Simulation summary

We ran r2SCAN ΔSCF on r2SCAN+rVV10 geometries on a surface Zr atom (bonded to 6 O, and to N of the adsorbate; 1.5 Å below the adsorbate-free surface's top heavy atom) beside intact adsorbed NEt3 on hydroxylated monoclinic ZrO2(-111), with 4.5 bridging OH per nm² (coverage 0.75 per nm²) (remark: its lab check passed, but had no case like this; its calibration, in a metal, may not carry over; less sure for a transition metal in a compound) and found that its Zr 3d5/2 binding energy (referenced to the vacuum level of the adsorbate-free surface, calibrated to one measured line) is 185.94 eV.